{"compound": "Na2C2 (sodium carbide)", "space_group": "P42/mnm, #136", "system": "start: r²SCAN", "method": "GW (G₀W₀@r2SCAN)", "calculated band gap [eV]": 7.08}
{"compound": "Co2VSi (cobalt vanadium silicide)", "space_group": "Fm-3m, #225", "system": "transition: Curie", "method": "PBE force theorem, mean field", "mean-field Curie temperature from the magnetic force theorem [K]": 489}